Computed values

| Formula | Space group | System | Theory | Remark | Substitution energy [eV] |
|---|---|---|---|---|---|
| Sc3BPb | R-3m | Al_Pb, 1 in 7 | DFT-r2SCAN | - | 1.14 |
| chalcopyrite CdSiAs2 | I-42d | Nb_Cd, 1 in 10 | MS0 | doubtful: it includes the strain energy of another functional's geometry | 1.95 |
| pyrochlore La2Sn2O7 | - | Ge_O (next to 2 Sn), 1 in 28 | DFT-r2SCAN | - | 9.14 |
| CV2 | P-3m1 | O substituting for C, 1 in 9 | r2SCAN+rVV10 | - | -2.63 |
| chalcopyrite AgAlTe2 | - | Cd_Al, 1 in 8 | DFT-HSE06 | - | 1.28 |
| Hf8C3N4 | C2/m | Sn_Hf (next to 1 C and 4 N), 1 in 16 | DFT-PBEsol | - | 5.08 |
| rock-salt MgSe | - | Te_Se, 1 in 27 | DFT-HSE06 | doubtful: it includes the strain energy of another functional's geometry | 1.15 |
| LaRhSn2 | C2/m | Ba_La (14-fold site), 1 in 8 | vdW-DF-cx | doubtful: it includes the strain energy of another functional's geometry | 0.33 |
| Mg9In2Al | P4/mmm | Ga_Mg (site 1 of 4), 1 in 36 | DFT-HSE06 | - | -0.11 |
| TaMo8 | I4/mmm | Pb_Mo (next to 6 Mo and 2 Ta), 1 in 24 | DFT-r2SCAN | - | 2.54 |
| Na2CaSnBr6 | R3 | Li_Na (site 2 of 2), 1 in 6 | MACE-MPA-0 (machine-learned potential) | - | 0.19 |
| BeCdSe2 | I-42d | Ga_Be, 1 in 8 | DFT-PBEsol | - | 1.64 |
| RaSrBr4 | R-3m | Bi_Sr, 1 in 4 | rSCAN | doubtful: it includes the strain energy of another functional's geometry | 6.57 |
| Fe3Ge | Pm-3m | Mg substituting for Fe, 1 in 24 | DFT-HSE06 | doubtful | 0.69 |
| InAl3As2Sb2 | Cm | Hg_In, 1 in 4 | r2SCAN+rVV10 | doubtful: it includes the strain energy of another functional's geometry | 1.27 |
| B2 RuAl | Pm-3m | Pb substituting for Ru, 1 in 16 | DFT-r2SCAN | - | 2.24 |
| Hf4RhCu | P4/mmm | Au_Cu, 1 in 4 | rev-vdW-DF2 | doubtful: it includes the strain energy of another functional's geometry | -0.90 |
| triclinic BiTaO4 | - | Pt_Bi (site 2 of 2), 1 in 4 | revTPSS | doubtful: it includes the strain energy of another functional's geometry | 4.43 |
| Ca4PdN2 | Cmcm | Sc_Ca (4-fold site), 1 in 16 | DFT-r2SCAN | - | -0.60 |
| AuIn3SnSb | Pmm2 | Ge substituting for Sn, 1 in 4 | MACE-MPA-0 (machine-learned potential) | - | 0.21 |
| TiRuP | P31m | As_P (next to 6 Ru and 3 Ti), 1 in 9 | MACE-MPA-0 (machine-learned potential) | - | 0.96 |
| AlN | F-43m | Te substituting for Al, 1 in 27 | DFT-PBEsol | - | 8.53 |
| TiWCr2N2 | P4mm | O_N (next to 1 Cr, 1 Ti and 4 W), 1 in 8 | DFT-HSE06 | - | -0.57 |
| Bi2Te3-type In2Te3 | R-3m | Cd_In, 1 in 14 | PET-OMAD-S (machine-learned potential) | doubtful: it includes the strain energy of another functional's geometry | 0.32 |